{"formula": "hexagonal Os", "sg": "P6_3/mmc", "case": "O at a vacancy trap site, equilibrium vacancies, 1 bar H2O + 1 bar H2, compound formation excluded", "xc": "PBEsol on rescaled r2SCAN geometries", "remark": "not checked against measurements", "log₁₀ solubility of O (O/host atomic ratio) at 100 °C": -67.7, "log₁₀ solubility of O (O/host atomic ratio) at 400 °C": -38.4, "log₁₀ solubility of O (O/host atomic ratio) at 800 °C": -24.7}
{"formula": "cubic Co", "sg": "Fm-3m", "case": "O at a vacancy trap site, FM, equilibrium vacancies, p(H2O) = p(H2) = 1 bar, compound formation neglected", "xc": "r2SCAN on rescaled RPBE geometries", "remark": "not checked against measurements; this functional tends to overestimate metals' moments", "log₁₀ solubility of O (O/host atomic ratio) at 100 °C": -37.1, "log₁₀ solubility of O (O/host atomic ratio) at 400 °C": -21.0, "log₁₀ solubility of O (O/host atomic ratio) at 800 °C": -13.4}